DFT results

bare Ag(111), ordered monolayer of the thiol C6H5F9S (R-SH → RS* + ½ H2, R = 1H,1H,2H,2H-perfluorohexyl), 3.47 molecules per nm², 1 per cell | r2SCAN+rVV10 on rev-vdW-DF2 geometries (remark: not checked against measurements) | bare-surface work function Φ_0: 4.51 eV
AlN (wurtzite), (0001) film, ε_xx = ε_yy = +1% | DFT-LDA (remark: not checked against measurements) | longitudinal acoustic velocity along c (open circuit): 10.74 km/s
anation of [Co(H2O)6]³⁺ by C2H2N3⁻ in aqueous medium to yield [Co(C2H3N3)(OH)(H2O)4]²⁺ and H2O, ligand, in any protonation state: 1,2,4-triazole | ωB97M-V/SMD//B3LYP-D4 with no outer waters (remark: this method missed its lab check; the method's mean absolute error on like measurements is 8.1 log units) | lg K for complex formation at 25 °C: 26.4 | standard reaction Gibbs energy at 25 °C: -150.9 kJ mol⁻¹
amorphous 10:1:1 indium-gallium-zinc oxide, In atom (bonded to 5 O; 3.29 Å from the defect) at an O vacancy holding two H (charge +2; as one H on metal and a hydroxyl; the missing O was bonded to 3 In and 1 Zn; nearest metals In at 1.9 Å, In at 2.3 Å, Zn at 2.6 Å, In at 2.8 Å and In at 3.4 Å) | r²SCAN (remark: such values missed their lab check, which had only other elements; a learned potential made the glass) | C_Q (e²qQ/h) of ¹¹⁵In: 339 MHz | η_Q: 0.39
amorphous SiO2 film surface with an areal OH density of 4.1/nm², reaction O-H* + LaCp3 → O-La(C5H5)2* + CpH (LaCp3 = tris(cyclopentadienyl)lanthanum), A = 1.45 nm² per cell | rev-vdW-DF2//r2SCAN+rVV10 (remark: r2SCAN+rVV10 missed its lab check on barriers; one patch of a glass that a learned potential made; the slab has a lower form) | E_a from the adsorbed state: 0.67 eV | energy of the transition state with respect to the separated reactants: -0.73 eV
monoclinic HfO2, substitutional As on the Hf site, spin state with total moment 1 μB for defect charge 0 and 0 μB for defect charge -1 | HISS (remark: one charge is never the lowest (negative U); this method missed its lab check) | (0/−) defect level above the top of the valence band: 2.34 eV | (0/−) defect level below the bottom of the conduction band: 4.24 eV
surface reaction CH3CH2C(O)CHCCHCHCH* + O* ⟶ CH3CHC(O)CHCCHCHCH* + OH* on the Ru(0001) slab | RPBE//rev-vdW-DF2 (remark: not checked against measurements) | energy change of the surface reaction, each species adsorbed on its own: 0.36 eV
dissociation of adsorbed PF2 into adsorbed PF and F on the Al/Ni-terminated NiAl(110) surface | harmonic transition-state theory on r2SCAN+rVV10//rev-vdW-DF2 (remark: the same calculation in rev-vdW-DF2 missed its lab check on barriers) | log10(k_f/s⁻¹) at 200 °C: 11.3 | log10(k_f/s⁻¹) at 300 °C: 11.4 | log10(k_f/s⁻¹) at 400 °C: 11.6 | log10(k_rev/s⁻¹) at 300 °C, per site at unit coverages: 4.6
ligand-elimination step CuI* + B* → Cu* + BI* on Cu(111) | harmonic transition-state theory on RPBE//rev-vdW-DF2 (remark: the saddle is only one stage's, and another may be higher; a lower minimum lies just before the saddle; DFT didn't follow the whole path) | log10 k_fwd (s⁻¹ per site, unit coverages) at 200 °C: 13.0 | log10 k_fwd (s⁻¹ per site, unit coverages) at 300 °C: 13.1 | log10 k_fwd (s⁻¹ per site, unit coverages) at 400 °C: 13.1
YAl3N4 (Cm), O on N's site, an ordered alloy, on the 2a site with 2 Al + 2 Y neighbours at a mean 1.99 Å | HSE (remark: this charge state isn't settled) | shortest O–Al bond length, q = +1: 1.87 Å | O dopant offset from the lattice site at q = +1: 0.10 Å | shortest O–Al bond length, q = -1: 1.73 Å | O dopant offset from the lattice site at q = -1: 1.47 Å
benzotriazole adsorbed on bare Cu2O(111), undissociated, 0.81 molecules/nm² | r2SCAN+rVV10 | E_ads (negative for stable adsorption): -1.91 eV
interfacial Ti at coincident Cu(111)/3C-SiC(-1-1-1) (C-terminated), Γ = 1/0.72 atoms/nm², 13:9 interface supercell, twisted by 13.9°, SiC lattice strained -1.4% and -1.4% | RPBE (remark: the same calculation in r2SCAN missed its lab check; an idealized interface, with no sites tried inside the SiC) | Rice-Wang ΔW_sep per solute, solute retained on the cleaved Cu surface (< 0 embrittling): 1.65 eV
clean RuAl(110), Cl atom (bonded to Al, and to Ru of the surface; one of 2 alike) of intact adsorbed AlCl3, adsorbed at an areal density of 1.00/nm² | r2SCAN ΔSCF on r2SCAN+rVV10 geometries (remark: its lab check passed, but had no case like this; at best metastable, as a reacted form is lower) | Cl 2p3/2 core-level binding energy relative to E_F (calibrated against one experimental peak): 198.86 eV
ZnO (0001) facet (wurtzite, fluorinated, bridging F density 5.6 nm⁻²) after an areal HF uptake of 5.5 nm⁻², surface area of 1.08 nm² per cell | r2SCAN+rVV10 (remark: a rebuilt layer, which a real surface needn't reach; the polar slab has an unscreened field) | q_Zn from Bader analysis before modification, averaged over surface Zn that will bond to 1 added F: 1.37 e | average Bader charge on surface Zn atoms with 1 added F, after surface modification: 1.40 e | initial average length of the back bonds to fluorine and oxygen left intact by the modification, for surface zinc that binds 1 of the introduced fluorine atoms: 2.061 Å | ⟨d⟩ after modification (intact back bonds to F and O, surface Zn with 1 added F): 2.128 Å
SiHBr2* → SiHBr* + Br* on the Si/Ti-terminated C54-TiSi2(131) surface (lattice parameters a < b < c) | rev-vdW-DF2 | d_TS(Si-Br), breaking bond: 2.96 Å | TS imaginary mode frequency with a frozen slab (absolute value): 76 1/cm | net QTAIM charge on the adsorbate in the transition state: -0.89 e | zero-point vibrational energy correction to the forward reaction barrier: -0.02 eV
gas-phase reaction GaF3 + HI → GaF2I + HF | ωB97X-D3(BJ) | length of the reacting Ga–F bond in the first reactant: 1.73 Å | Mayer's bond order for the reacting gallium-fluorine bond in the first-listed reactant: 1.06 | atomic charge of Ga in the first reactant from Hirshfeld population analysis: 0.83 e | reacting H-I bond distance in reactant 2: 1.61 Å | H-I Mayer BO (reacting bond, reactant 2): 0.99
H-elimination step cyclo[C(CH)CHCHCHCHCH]* → cyclo[C(C)CHCHCHCHCH]* + H* on an Mo(110) slab | harmonic transition-state theory on rev-vdW-DF2 (remark: this method missed its lab check on barriers) | log10(k_f/s⁻¹) at 200 °C: 8.1 | log10(k_f/s⁻¹) at 300 °C: 9.0 | log10(k_f/s⁻¹) at 400 °C: 9.7 | log10(k_rev/s⁻¹) at 300 °C, per site at unit coverages: 5.9
second transition state in the aqueous cleavage of the Si-Si bond of SiF2-Si on an edge of a ten-atom cage cut from silicon and capped with H, as on a (100) face (a cluster model of silicon) by F⁻, 3 further explicit waters, etchant at 1 mol/L, associative path; at this point: Si-O forms and Si-Si breaks | ωB97M-V/SMD//B3LYP-D4 | Wiberg bond order between the central Si and the leaving Si: 0.06 | IAO net charge q(Si) of the central atom: 1.65 e | leaving-silicon IAO charge: -0.41 e | Si-O Wiberg bond order (forming bond): 0.23
indium gallium oxide (amorphous, 1 In per 5 Ga), O atom (neighbours Ga at 1.81 Å (which has 3 O), Ga at 1.89 Å (4 O), In at 2.12 Å (6 O); 3.2 Å from the defect) at an O vacancy (charge +1; the missing O was bonded to 3 Ga; nearest metals Ga at 1.8 Å, Ga at 2.2 Å, Ga at 2.4 Å, Ga at 3.4 Å and Ga at 3.5 Å) | LAK on r2SCAN geometries (remark: a learned potential made the glass; this form is never the stable one in HSE06) | integrated s spin density within the atom's PAW sphere: 0.006 electrons | p-orbital spin population in the atom's PAW sphere: 0.078 electrons
the gas-phase reaction In(NEt2)3 → InH(NEt2)2 + EtN=CHMe | transition-state theory on ωB97M-V//PBE0-D3(BJ) (remark: not checked against measurements) | log10(k∞/s⁻¹) at 200 °C: -3.4 | log10(k∞/s⁻¹) at 300 °C: -0.5 | log10(k∞/s⁻¹) at 400 °C: 1.6
InGaZnO4 (amorphous, low density, 4.75 g/cm³), O atom (bonded to 3 In and 1 Zn; to 2 In and 1 Zn without the defect; 3.85 Å from the defect) at interstitial H (charge -1; as a hydroxyl; nearest metals Zn at 2.4 Å, In at 2.6 Å, In at 2.6 Å, In at 2.9 Å and Zn at 3.2 Å) | r²SCAN (remark: such values missed their lab check; a learned potential made the glass; it may ionize in a larger cell; metals trap two of the electrons, and in HSE06 such forms are almost never as stable as charge +1) | ¹⁷O NMR quadrupolar coupling parameter C_Q: -2.61 MHz | η_Q: 0.65
polar orthorhombic HfO2 doped with 75% Zr (cation-site basis), dopant-ordered by filling adjacent cation planes perpendicular to the Pca2_1 c axis in turn, homogeneous switching, Pca2_1 → Pbcm → Pca2_1 with O crossing the cation planes, stress-free Zr24Hf8O64 cell | GGA-PBEsol (remark: the same calculation in r2SCAN+rVV10 missed its lab check; real films switch at far lower fields) | intrinsic coercive field from max. dE/dP along the path, forward switching: 15.3 MV/cm | E_c,int from the path's maximum slope, backward direction: 15.2 MV/cm
amorphous 1:1:4 indium-gallium-zinc oxide, O atom (bonded to 1 In, 1 Ga and 1 Zn; 3.98 Å from the defect) at an O vacancy (charge 0; the missing O was bonded to 2 In and 2 Zn; nearest metals In at 1.8 Å, In at 2.2 Å, Zn at 2.4 Å, Zn at 3.0 Å and Zn at 3.4 Å) | HSE06 on r2SCAN geometries (remark: such values missed their lab check; a learned potential made the glass; it may ionize in a larger cell) | ¹⁷O NMR quadrupolar coupling parameter C_Q: 5.25 MHz
W(110) (clean surface), reaction Ta(NtBu)(NMe2)3 → Ta(NtBu)(NMe2)2* + NMe2* (Ta(NtBu)(NMe2)3 = (tert-butylimido)tris(dimethylamido)tantalum) at a full inhibitor layer of aniline (bound by aniline → C6H6N* + ½ H2; 2.0 per nm²), less one molecule per cell,, 1.48 nm² surface unit cell, gas-phase pressure of 10 Pa | transition-state theory on r2SCAN+rVV10 (remark: not checked against measurements; an unconfirmed saddle; with estimated vibrations) | Arrhenius parameter E_a for the rate constant from the adsorbed state at 250 °C: 0.21 eV | log10 of the forward prefactor in s⁻¹ at 250 °C, with the adsorbed state as the initial state: 13.1 | log10 of the rate constant from the adsorbed state in s⁻¹ at 250 °C: 11.1 | decadic logarithm of the reverse reaction rate constant, k in s⁻¹, at 250 °C: 11.8 | log10 of the forward turnover frequency in s⁻¹ at 250 °C, neglecting the reverse reaction: 4.1